* RbYOS [Pmm2], selenium substituting for sulfur, sublattice concentration 1/8: MACE-MPA-0 (machine-learned potential) substitution energy E_sub 0.30 eV
* MgCdZnO3 [P21/m]: SevenNet-l3i5+D3(BJ) (machine-learned potential) B0 149 GPa
* ordered Ba₀.₅Sr₀.₅TiO₃ [P4mm], zirconium substituting for titanium (6-fold site), sublattice concentration 1/6: r2SCAN+rVV10 (remark: doubtful: it includes the strain energy of another functional's geometry) substitution energy E_sub -0.59 eV
* arsenic [Cmce], nanosheet, 5-layer-thick film: PBE+D3(BJ) mean nearest-neighbor separation 2.487 Å, thickness d from the bottommost to the topmost atom 24.10 Å, average spacing between neighboring layers 5.415 Å
* Hf₂ZrSnSe₈, nanosheet: DFT (r2SCAN) (remark: doubtful: the cell and its end members may not have kept one structure) ΔE_mix vs. isostructural 2D Hf₃ZrSe₈ and 2D ZrSn₃Se₈ 24.39 meV per atom
* ordered In₀.₃₇₅Ga₀.₃₇₅Al₀.₂₅As [Pm]: HSE06@PBE computed bandgap 1.01 eV
* Sb4SSe3I4 [Pm], neutral Se vacancy (site 2 of 3), 24-atom cell: PBE+D3(BJ) average outward movement of the atoms coordinating the defect site -0.196 Å, maximum atomic displacement in the host lattice 0.545 Å
* marcasite-type ruthenium diphosphide, neutral phosphorus self-interstitial, supercell size: 24 atoms, chemical potential limit: Ru-rich: DFT (PBE) energy of formation 5.64 eV
* AgPdAl₂(110) surface [Fm-3m], film thickness 6.6 Å: PET-OMat-S (machine-learned potential) surface energy 0.75 J m⁻²
* Fe₃NiB₂(110) surface [Fmm2], film thickness 3.6 Å: DFT (PBEsol) surface energy 2.82 J m⁻²
* moncheite (platinum ditelluride): DFT (PBEsol) (remark: doubtful) average vF 5.410 10⁵ m/s
* corundum-type Ti2O3 [R-3c]: r2SCAN+rVV10 (remark: doubtful: it includes the strain energy of another functional's geometry) enthalpy of formation -3.26 eV per atom [experiment: formation enthalpy = -1520.9 kJ/mol (β, 298 K)]